Task: estimate the r²SCAN+D3(BJ) result for ordered HfSe$_{1.25}$S$_{0.75}$ (space group Pm, no. 6) (Pm order with 50% unlike pairs).
Answer: relative energy vs. the Pm ordering with 54% heteroatomic pairs 0.635 meV/atom